{"formula": "cesium tantalum sulfide (Cs3TaS4)", "sg": "I-43m, No. 217", "xc": "hybrid DFT (HSE06)", "lowest q = 0 optical phonon frequency ν_opt (minus sign if imaginary) [1/cm]": 23.08}